Computed values

5-atom Ni nanocluster on adsorbate-free beta-Si3N4(0001), minimum-energy surface-parallel geometry
functional: r²SCAN+rVV10
remark: the surface is metastable, as it has a lower form
minimum Ni–Ni distance within the cluster: 2.38 Å
nearest-neighbor distance to a surface N atom: 1.89 Å
overall charge state of the cluster from Bader charge analysis: 1.51 e
net spin magnetisation of the cluster by Hirshfeld partitioning: 3.4 μB
cluster adhesion energy referenced to the unrelaxed gas-phase cluster in its supported shape (positive means bound): 15.58 eV

a 5-atom Ni cluster on bare β-Mo2N(001), lowest flat-lying form
functional: GGA-PBEsol
remark: the flat form isn't level
minimum Ni–Ni distance within the cluster: 2.30 Å
nearest-neighbor distance to a surface N atom: 1.81 Å
overall charge state of the cluster from Bader charge analysis: -1.22 e
net spin magnetisation of the cluster by Hirshfeld partitioning: 0.0 μB
cluster adhesion energy referenced to the unrelaxed gas-phase cluster in its supported shape (positive means bound): 14.64 eV

adsorbed nickel cluster of 6 atoms on the clean Ta-terminated θ-TaN(0001) surface, lowest-energy non-flat-lying structure
functional: GGA-PBEsol
minimum Ni–Ni distance within the cluster: 2.26 Å
nearest-neighbor distance to a surface Ta atom: 2.41 Å
overall charge state of the cluster from Bader charge analysis: -2.47 e
net spin magnetisation of the cluster by Hirshfeld partitioning: 0.1 μB
cluster adhesion energy referenced to the unrelaxed gas-phase cluster in its supported shape (positive means bound): 18.25 eV

clean ZrN(100) surface with an adsorbed Ni_6 cluster, lowest-energy non-flat-lying structure
functional: r²SCAN+rVV10
minimum Ni–Ni distance within the cluster: 2.22 Å
nearest-neighbor distance to a surface N atom: 1.82 Å
overall charge state of the cluster from Bader charge analysis: -1.42 e
net spin magnetisation of the cluster by Hirshfeld partitioning: 3.1 μB
cluster adhesion energy referenced to the unrelaxed gas-phase cluster in its supported shape (positive means bound): 9.80 eV

adsorbed nickel cluster of 6 atoms on the clean W-terminated WC(0001) surface, lowest-energy non-flat-lying structure
functional: r²SCAN+rVV10
minimum Ni–Ni distance within the cluster: 2.27 Å
nearest-neighbor distance to a surface W atom: 2.38 Å
overall charge state of the cluster from Bader charge analysis: -1.70 e
net spin magnetisation of the cluster by Hirshfeld partitioning: 2.3 μB
cluster adhesion energy referenced to the unrelaxed gas-phase cluster in its supported shape (positive means bound): 15.43 eV

Ni_6 supported on hydroxylated α-Al2O3 (0001) with 15.3 bridging OH/nm², lowest-energy non-flat-lying structure
functional: r²SCAN+rVV10
minimum Ni–Ni distance within the cluster: 2.24 Å
nearest-neighbor distance to a surface O atom: 2.00 Å
overall charge state of the cluster from Bader charge analysis: 0.05 e
net spin magnetisation of the cluster by Hirshfeld partitioning: 5.9 μB
cluster adhesion energy referenced to the unrelaxed gas-phase cluster in its supported shape (positive means bound): 2.70 eV

Ni_5/α-cristobalite SiO2(101), F coverage 4.9 per nm², minimum-energy surface-parallel geometry
functional: r²SCAN+rVV10
remark: a lower flat form between the capping groups may have been missed
minimum Ni–Ni distance within the cluster: 2.21 Å
nearest-neighbor distance to a surface F atom: 2.24 Å
overall charge state of the cluster from Bader charge analysis: 0.13 e
net spin magnetisation of the cluster by Hirshfeld partitioning: 5.8 μB
cluster adhesion energy referenced to the unrelaxed gas-phase cluster in its supported shape (positive means bound): 0.74 eV

clean MgO(100) surface with an adsorbed Ni_3 cluster, lowest-energy non-flat-lying structure
functional: r²SCAN+rVV10
minimum Ni–Ni distance within the cluster: 2.19 Å
nearest-neighbor distance to a surface O atom: 1.87 Å
overall charge state of the cluster from Bader charge analysis: -0.28 e
net spin magnetisation of the cluster by Hirshfeld partitioning: 2.0 μB
cluster adhesion energy referenced to the unrelaxed gas-phase cluster in its supported shape (positive means bound): 3.24 eV

6-atom Ni cluster on clean W2N(001) in the tetragonal β-Mo2N structure type, lowest-energy non-flat-lying structure
functional: GGA-PBEsol
remark: the surface is metastable, as it has a lower form
minimum Ni–Ni distance within the cluster: 2.24 Å
nearest-neighbor distance to a surface N atom: 1.85 Å
overall charge state of the cluster from Bader charge analysis: -0.65 e
net spin magnetisation of the cluster by Hirshfeld partitioning: 1.8 μB
cluster adhesion energy referenced to the unrelaxed gas-phase cluster in its supported shape (positive means bound): 12.83 eV

Ni_5 cluster adsorbed on a freestanding MoS2 monolayer with a top-side S vacancy concentration of 1/16, lowest-energy non-flat-lying structure
functional: r²SCAN+rVV10
minimum Ni–Ni distance within the cluster: 2.29 Å
nearest-neighbor distance to a surface S atom: 2.08 Å
overall charge state of the cluster from Bader charge analysis: 0.95 e
net spin magnetisation of the cluster by Hirshfeld partitioning: 2.3 μB
cluster adhesion energy referenced to the unrelaxed gas-phase cluster in its supported shape (positive means bound): 8.97 eV

3-atom Ni cluster on the W(110) surface, minimum-energy surface-parallel geometry
functional: r²SCAN+rVV10
minimum Ni–Ni distance within the cluster: 2.51 Å
nearest-neighbor distance to a surface W atom: 2.37 Å
overall charge state of the cluster from Bader charge analysis: -1.12 e
net spin magnetisation of the cluster by Hirshfeld partitioning: 0.0 μB
cluster adhesion energy referenced to the unrelaxed gas-phase cluster in its supported shape (positive means bound): 11.13 eV

4-atom Ni cluster on the Ta(110) surface, minimum-energy surface-parallel geometry
functional: r²SCAN+rVV10
minimum Ni–Ni distance within the cluster: 2.64 Å
nearest-neighbor distance to a surface Ta atom: 2.41 Å
overall charge state of the cluster from Bader charge analysis: -2.35 e
net spin magnetisation of the cluster by Hirshfeld partitioning: 0.0 μB
cluster adhesion energy referenced to the unrelaxed gas-phase cluster in its supported shape (positive means bound): 15.65 eV

adsorbed nickel cluster of 5 atoms on the clean Ti-terminated TiN(111) surface, lowest-energy non-flat-lying structure
functional: GGA-PBEsol
remark: includes a change of the slab's own moment; the slab's magnetism may be an artefact
minimum Ni–Ni distance within the cluster: 2.24 Å
nearest-neighbor distance to a surface Ti atom: 2.28 Å
overall charge state of the cluster from Bader charge analysis: -2.82 e
net spin magnetisation of the cluster by Hirshfeld partitioning: 0.0 μB
cluster adhesion energy referenced to the unrelaxed gas-phase cluster in its supported shape (positive means bound): 13.54 eV

2-atom Ni cluster on the Ti(0001) surface, minimum-energy surface-parallel geometry
functional: GGA-PBEsol
remark: the program warned about an electronic state; the slab's magnetism may be an artefact
minimum Ni–Ni distance within the cluster: 2.49 Å
nearest-neighbor distance to a surface Ti atom: 2.29 Å
net spin magnetisation of the cluster by Hirshfeld partitioning: 0.0 μB
cluster adhesion energy referenced to the unrelaxed gas-phase cluster in its supported shape (positive means bound): 8.83 eV